First-principles data

| Crystal | Case | Theory | Remark | ΔIP vs. bare film (bulk VBM reference, mean of both surfaces) [eV] |
|---|---|---|---|---|
| free-standing HfO2 slab (parent phase: antipolar orthorhombic Pbca, orientation: (100), cation layers: 6) | Miller indices referred to a 10.0 × 5.2 × 5.0 Å cell, 4 H2O adsorbed per 26 Å² surface cell on each side | one-shot HSE06 on r2SCAN+rVV10 orbitals and geometries | not checked against measurements; some molecules are loosely bound and turn easily; sensitive to the arrangement of H | -0.03 |